Simulation summary

Task: estimate the DFT (r2SCAN) result for potassium cyanide (No. 160).
Answer: crystallographic density Dx 1.87 g/cm³, energy relative to competing phases 150 meV atom⁻¹ and cohesive energy per atom 4.77 eV per atom
Experimentally, KCN (Fm-3m) has a density of 1520 kg/m³ (289 K).

Q: What does HSEsol give for caesium hexachloroantimonate (No. 216)?
A: The theoretical direct gap Eg^dir is 3.17 eV, the crystallographic density Dx is 2.78 g/cm³ and the energy relative to competing phases is -91 meV atom⁻¹.

Q: What does DFT (r2SCAN) give for olivine lithium manganese(II) phosphate?
A: The crystallographic density Dx is 3.48 g/cm³ and the cohesive energy per atom is 5.23 eV per atom.
In the lab, it shows a density of 3.5 g/cm³ (lithiophilite).

Task: estimate the DFT (r2SCAN) result for C6 Cd1 Cu2 N6 Sr1 (No. 1).
Answer: E_f 0.07 eV per atom